When the reactant complex of the gas-phase reaction Mo(cyclo[CH2CHCHCHCHCHCH])(CO)2 + Si(OH)(NH2)3 → MoH(cyclo[CH2CHCHCHCHCHCH])(OSi(NH2)3)(CO)2 (singlet; second reactant: a molecular model of a silanol on nitride; surface modeled: silicon nitride) is calculated with ωB97X-D3(BJ), the Mo-H bond distance (bond that forms during the reaction) is 3.66 Å, the bond order (Mayer) of the Mo–H bond formed on going from reactants to products is 0.00 and the Mo-O bond distance (bond that forms during the reaction) is 3.91 Å.
We ran ωB97X-D3(BJ) on the reactant complex of the gas-phase reaction MoH2Cp2 + Si(NH2)(OSiH3)3 → MoH(NH2)Cp2 + SiH(OSiH3)3 (singlet; second reactant: a molecular model of an amino group on oxide; surface modeled: silicon oxynitride) and found that its Mo–H distance (bond broken in the reaction) is 1.67 Å, its Mo-H MBO (bond broken on reaction) is 0.80, its Si–N distance (bond broken in the reaction) is 1.69 Å, its Si-N MBO (bond broken on reaction) is 1.35, its Mo-N bond distance (bond that forms during the reaction) is 3.98 Å and its bond order (Mayer) of the Mo–N bond formed on going from reactants to products is 0.00.